First-principles data

As2Ni2O7 (space group C2/m), under 15 GPa pressure; PBEsol0; largest spin moment on one atom 1.739 μB
Ca2O7Sb2 (space group P-1); PBEsol; computed band gap 2.18 eV; vs lab value: Ca2O7Sb2 (Imma): band gap = 3.6 eV (powder)
NPdV2 (space group R3m); RPA@r2SCAN; energy of formation -0.73 eV/atom
Ca2SnTe3 (space group Immm); PBEsol; energy of formation -1.17 eV/atom
LuSc2S4 (space group C2/m); PBEsol; density of states within about 0.4 eV of the Fermi level 0.285 states/eV per atom; shear modulus (Hill average) 48.60 GPa; Young's modulus (Hill average) 117.7 GPa; highest zone-centre vibration of the computed cell 350.3 cm⁻¹; energy of mixing from Sc3S4 and Lu3S4 in the C2/m structure -0.287 meV/atom; Poisson's ratio (Hill average) 0.211
GeNi3Pd3Si2 (space group P-6); LDA (remark: doubtful: it includes the strain energy of another functional's geometry); energy of formation -0.63 eV/atom
SiGeO4 (space group I-4m2); r2SCAN (remark: without LO-TO splitting); top optical phonon 892 cm-1
AlIn2MgSr2 (space group P1); r2SCAN; volume 28.9 Å³/atom
AgAlTi6 (space group P-6m2); r2SCAN; volume 16.8 Å³/atom
NiFe (space group Cmmm); PBEsol; density 8.804 g/cm³; mean distance to the nearest neighbour 2.468 Å; lattice constant a 3.525 Å; lattice constant b 10.53 Å; lattice constant c 3.491 Å; mean distance from the Ni site to its 12 nearest neighbours 2.481 Å; vs lab value: NiFe (tetrataenite, P4/mmm): density = 8.275 g/cm³ (calculated from cell)
full-Heusler AuBiSr2; r2SCAN; volume 31.6 Å³/atom
SnPb3C2Ge2 (space group Pmm2), +0.8% biaxial strain in the (001) plane; r2SCAN; density of states within about 0.2 eV of the Fermi level 0.260 states/eV per atom; energy relative to the unstrained cell 0.972 meV/atom; mean in-plane stress, positive in tension 0.752 GPa
F6InY (space group Fm-3m); PBEsol (remark: without LO-TO splitting); top optical phonon 607 cm-1
MoZn2Ga (space group P4/mmm); SCAN (remark: doubtful: it includes the strain energy of another functional's geometry); energy of formation -0.06 eV/atom
AgCsF6Si (space group P312); r2SCAN (remark: without LO-TO splitting); top optical phonon 707 cm-1
Mg5ZnO6 (space group P-3m1); PET-MAD-S 1.6+D3(BJ) (machine-learned potential); mean lattice thermal conductivity at 300 K 16.98 W/(m K); lattice thermal conductivity across the c axis at 300 K 20.03 W/(m K); lattice thermal conductivity along the c axis at 300 K 10.88 W/(m K); mean lattice thermal conductivity at 300 K with a single isotope of each element 18.15 W/(m K)